Calculated properties

Calculations on DyErO2S in P3m1 with r2SCAN yield a VB1–VB2 splitting of 0.00 eV.
With r2SCAN, we obtain for Bi2OS2 in Cmc21 a VB1–VB2 splitting of 0.32 eV.
Calculations on lead fluoride in Fm-3m with r2SCAN yield a VB1–VB2 splitting of 1.63 eV.
With r2SCAN, we obtain for NaTiO5As in P21/c a VB1–VB2 splitting of 0.00 eV.
Calculations on Bi2SeCl2 in C2/m with r2SCAN+rVV10 yield a VB1–VB2 splitting of 0.05 eV.
Calculations on PbFCl-type praseodymium oxychloride in P4/nmm with r2SCAN yield a VB1–VB2 splitting of 0.00 eV.
Calculations on PaTbGe2O8 in I-4m2 with r2SCAN yield a VB1–VB2 splitting of 0.00 eV.
With r2SCAN, we obtain for InDy3S6 in Pnnm a VB1–VB2 splitting of 0.00 eV.
With r2SCAN, we obtain for AlCa2SbO6 in P21/c a VB1–VB2 splitting of 0.00 eV.
Calculations on HgCs2Te2 in I4/mmm with r2SCAN+rVV10 yield a VB1–VB2 splitting of 0.00 eV.
With r2SCAN+rVV10, we obtain for Ac2TlNaTe4 in P2/m a VB1–VB2 splitting of 0.70 eV.
With r2SCAN+rVV10, we obtain for K2AtBr in R-3m a VB1–VB2 splitting of 0.00 eV.